First-principles data

scalar-relativistic r²SCAN gives an isolated pair of neutral O and Ne atoms (lowest electronic state found, relative to the separate atoms) (remark: not checked against measurements) an interaction energy (0.7 Å apart) of 65.55 eV, an interaction energy (0.8 Å apart) of 37.67 eV, an interaction energy (0.9 Å apart) of 22.51 eV, an interaction energy (1 Å apart) of 14.07 eV, an interaction energy (1.1 Å apart) of 9.235 eV and an interaction energy (1.2 Å apart) of 6.405 eV.

HSE06 + transition-state theory with r²SCAN prefactors predicts that O vacancy in low-density a-InGaZnO4 (density 4.75 g/cm³) (168-atom sample no. 6) (remark: a learned potential made the glass; not checked against measurements) has an activation energy of the defect's diffusivity (charge +2, 100 to 400 °C) of 1.81 eV and a log10 of the diffusivity's Arrhenius prefactor in cm²/s (charge +2, 100 to 400 °C) of -0.1.

HSE06 (partly with r²SCAN force constants) + T-matrix and Boltzmann transport gives Cu on Al's site in zinc-blende AlP [F-43m] (charge -2, no free-carrier scattering, 1e20 defects/cm³) (remark: the same calculation in r2SCAN missed its lab check on dopants that give free carriers; the defect's scattering is probably a little low) a reduction of the lattice thermal conductivity at 300 K of 53 % and an added thermal resistivity at 300 K of 11 m K/kW.

r²SCAN+rVV10 gives tetragonal P42/nmc Hf0.5Zr0.5O2 with Sc substituting 12.5% of the cation sites and charge-compensating vacancies on 3.12% of the O sites (clamped to the polar phase's (111) plane at 0% biaxial strain, in its own lowest orientation, one quasi-random Hf14Zr14Sc4O62 cell) a density of 7.788 g/cm³ and an effective polar phonon frequency of 199 cm-1.

r²SCAN on HSE06 geometries predicts that the Si-vacancy pair (Si_Zn–V_Zn) in wurtzite zinc(II) oxide [P63mc, no. 186] (charge +1, spin 1/2, about C1 symmetry, nucleus: Zn with 4 O at 1.97 to 1.98 Å, 3.56 Å from the atom with the most spin) has a net spin on the atom (in its Voronoi cell) of 0.001 electrons.

r²SCAN+rVV10 gives MoCl5 adsorbed on a full inhibitor layer of butylsilane (bound by SiH3(nBu) + H* → SiC4H11* + H2; 2.7 per nm²), less one molecule per cell, on amorphous Al2O3 with 7.2 OH per 100 Å² of surface (1.11 nm² cell) (remark: not checked against measurements; one patch of a glass that a learned potential made; the slab has a lower form) a molecular adsorption energy (negative if bound) of -1.27 eV.

r²SCAN + Landauer transport gives interstitial-C-containing asymmetric Σ27 GB in bcc W, planes (1 -4 1)/(-11 -4 5), misorientation angle 35.4° (site ranked 11 of 77 from the most stable by a learned potential, 0.78 solute atoms per nm²) (remark: this method missed its lab check on pure metals' clean boundaries) a specific resistance added to the clean boundary's of 0.102 fΩ m², a specific resistance of 1.55 fΩ m², a mean electron reflection probability (incident from the (1 -4 1) grain) of 57.6 %, a mean electron reflection probability (incident from the (-11 -4 5) grain) of 56.6 % and a Landauer conductance per area of 0.3673 ×10¹⁵ S/m².

ωB97X-D3(BJ) predicts that the exchange reaction WF6(g) + SiH2Cl2(g) → WHF5(g) + SiHCl2F(g) has a W-F distance (reacting bond in the first reactant) of 1.84 Å, a W-F Mayer bond order (reacting bond in the first reactant) of 1.09, a Hirshfeld charge on the W in the first reactant of 0.99 e, a Si-H distance (reacting bond in the second reactant) of 1.47 Å, a Si-H Mayer bond order (reacting bond in the second reactant) of 0.94 and a Hirshfeld charge on the Si in the second reactant of 0.35 e.